DFT results

Within r²SCAN, AlCuOTe (#129) is found to have a nearest-neighbour Al–O distance of 1.95 angstrom, a d_NN(Cu–Cu) of 2.54 angstrom and a nearest-neighbour Cu–Te distance of 2.61 angstrom.